Simulation summary

Fr2KAlCl6(110) surface in No. 225, 7.5 Å thick film by DFT (r2SCAN) → mean nearest-neighbor separation 2.644 Å, film thickness t from the outermost nuclear positions 6.648 Å, separation of the closest pair of atoms 2.247 Å
NiHfAs2(100) surface in No. 129, 3.8 Å thick film by DFT (r2SCAN) → mean nearest-neighbor separation 2.404 Å, film thickness t from the outermost nuclear positions 3.115 Å, separation of the closest pair of atoms 2.228 Å
K2NiO2(110) surface in No. 139, 8.3 Å thick film by hybrid DFT (HSE06) → mean nearest-neighbor separation 2.090 Å, film thickness t from the outermost nuclear positions 5.659 Å, separation of the closest pair of atoms 1.690 Å
IrNi5Zn4(101) surface in No. 123, 10.4 Å thick film by DFT (r2SCAN) → mean nearest-neighbor separation 2.437 Å, film thickness t from the outermost nuclear positions 9.759 Å, separation of the closest pair of atoms 2.311 Å
BaNiGa2(001) surface in No. 63, 3.5 Å thick film by DFT (r2SCAN) → mean nearest-neighbor separation 2.605 Å, film thickness t from the outermost nuclear positions 2.390 Å, separation of the closest pair of atoms 2.391 Å
Zr3Ta2C5, film, in (100) orientation,, thickness ≈ 14 Å, indexed as {211} in the underlying cubic cell, Cr substituted for the outermost Ta by DFT-PBEsol → mean nearest-neighbor separation 2.144 Å, height difference Δz between the highest and lowest atoms 12.75 Å, substituent–host nearest-neighbor distance in the film 1.887 Å
La2HfZrPt2 in Ibam, (001) surface, 9.3 Å film by DFT (r2SCAN) → mean nearest-neighbor separation 2.698 Å, film thickness t from the outermost nuclear positions 7.400 Å, separation of the closest pair of atoms 2.557 Å
TiVS3(100) surface in No. 11, 11.4 Å thick film by DFT (r2SCAN) (remark: doubtful) → mean nearest-neighbor separation 2.347 Å, film thickness t from the outermost nuclear positions 11.60 Å, separation of the closest pair of atoms 2.233 Å
Cd4ZnS5(11-20) surface in No. 160, 6.1 Å thick film by hybrid DFT (HSE06) → mean nearest-neighbor separation 2.428 Å, film thickness t from the outermost nuclear positions 4.418 Å, separation of the closest pair of atoms 2.263 Å
MgMnCu2S4 in I-42m, (100) surface, 13.3 Å film by DFT (r2SCAN) → mean nearest-neighbor separation 2.251 Å, film thickness t from the outermost nuclear positions 13.72 Å, separation of the closest pair of atoms 2.108 Å
Mg8SiSn3(111) surface in No. 221, 11.5 Å thick film by hybrid DFT (HSE06) → mean nearest-neighbor separation 2.790 Å, film thickness t from the outermost nuclear positions 9.131 Å, separation of the closest pair of atoms 2.703 Å
La2CuZnSi2(11-20) surface in No. 187, 4.2 Å thick film by DFT (r2SCAN) → mean nearest-neighbor separation 2.552 Å, film thickness t from the outermost nuclear positions 2.396 Å, separation of the closest pair of atoms 2.288 Å
In5As2Sb3 in R-3m, (11-20) surface, 6.1 Å film by DFT-PBEsol → mean nearest-neighbor separation 2.836 Å, film thickness t from the outermost nuclear positions 5.561 Å, separation of the closest pair of atoms 2.720 Å
AuCu2NiSn2(100) surface in No. 12, 19.5 Å thick film by DFT (r2SCAN) → mean nearest-neighbor separation 2.567 Å, film thickness t from the outermost nuclear positions 17.33 Å, separation of the closest pair of atoms 2.460 Å
Cr2Rh3(101) surface in No. 139, 7.8 Å thick film by DFT (r2SCAN) (remark: doubtful: the cells may be in different spin or electronic states, so their differences needn't come from the stated change) → mean nearest-neighbor separation 2.542 Å, separation of the closest pair of atoms 2.482 Å
KAg3Te2(110) surface in No. 12, 4.3 Å thick film by DFT (r2SCAN) → mean nearest-neighbor separation 2.762 Å, film thickness t from the outermost nuclear positions 3.683 Å, separation of the closest pair of atoms 2.647 Å